We ran a mean-field microkinetic model on RPBE//rev-vdW-DF2 (worse than guessing on published processes) on thermal atomic layer deposition of RuAl on Al-terminated RuAl(100) using Ru(CO)₅ followed by Al(CH₃CH(CH₂)CH₃)3 (doses: 10 Pa for 2 s then 100 Pa for 10 s, with 5 s purges) (remark: this model missed its lab check; growth from the precursor alone may be false; the model has no sink for the precursor's carbon, so any that stays limits growth; no growth of RuAl, with solid C favoured; that may be false, as this functional puts deposition too far uphill) and found that its net Al gain per ALD cycle at a substrate temperature of 100 °C is 0.00 atoms/nm², its net Ru gain per ALD cycle at a substrate temperature of 100 °C is 0.00 atoms/nm², its net Al gain per ALD cycle at a substrate temperature of 200 °C is 0.00 atoms/nm², its net Ru gain per ALD cycle at a substrate temperature of 200 °C is 0.00 atoms/nm², its net Al gain per ALD cycle at a substrate temperature of 300 °C is 0.00 atoms/nm² and its net Ru gain per ALD cycle at a substrate temperature of 300 °C is 0.00 atoms/nm².

When thermal TiAl ALD with the precursor Ti(CH₃)Cl₃ followed by the co-reactant Al(CH₃)₃ on aluminum-terminated γ-phase TiAl(110) (doses: 10 Pa for 2 s then 100 Pa for 10 s, with 5 s purges) is calculated with a mean-field microkinetic model on RPBE//rev-vdW-DF2 (worse than guessing on published processes) (remark: this model missed its lab check; growth from the precursor alone may be false; the model has no sink for the precursor's carbon, so any that stays limits growth; saturation is unsure, as dense layers rebuild the surface; no growth of TiAl, with solid TiC favoured; that may be false, as this functional puts deposition too far uphill; the precursor alone deposits more if its residues can form a compound), the net Al gain per ALD cycle at a substrate temperature of 100 °C is 0.00 atoms/nm² and the net Ti gain per ALD cycle at a substrate temperature of 100 °C is 0.00 atoms/nm².

When thermal ALD of NiAl on Al/Ni-terminated NiAl(110) from Ni(CH2CHCH2)2, then Al(N(CH3)2)3, then H2 (doses: 10 Pa for 2 s then 100 Pa for 10 s then 100 Pa for 10 s, with 5 s purges) is calculated with a mean-field microkinetic model on optB88-vdW//rev-vdW-DF2 (worse than guessing on published processes) (remark: this model missed its lab check; growth from the precursor alone may be false; the model has no sink for the precursor's carbon, so any that stays limits growth; growth, off the film's composition, with solid C favoured; the amount may depend on the film's assumed reach; the co-reactant alone keeps depositing its own metal), the net Al gain per ALD cycle at a substrate temperature of 300 °C is 17 atoms/nm² and the net Ni gain per ALD cycle at a substrate temperature of 300 °C is 5.2 atoms/nm².